DFT results

- Li4FeP2 (Immm, no. 71): vdW-DF2 density of states within about 0.2 eV of the Fermi level 0.501 states/eV per atom, spin polarisation near the Fermi level -26.30 %, largest spin moment on one atom 2.638 μB
- rutile VO2, [110]–[001] shear strain: +1.12%: GGA-PBEsol density of states within about 0.2 eV of the Fermi level 0.507 states/eV per atom, spin polarisation near the Fermi level 81.73 %, largest spin moment on one atom 0.861 μB, energy relative to the unstrained cell 0.510 meV/atom, shear stress 1.514 GPa
- Ni4Ru3Al (Pmmm, no. 47), (001) in-plane biaxial strain of -0.75%: r2SCAN meta-GGA density of states within about 0.2 eV of the Fermi level 1.097 states/eV per atom, energy relative to the unstrained cell 1.355 meV/atom, mean in-plane stress, positive in tension -2.404 GPa
- CeCoSi (P4/nmm, no. 129): LDA (VWN) density of states within about 0.2 eV of the Fermi level 2.907 states/eV per atom, largest spin moment on one atom 0.000 μB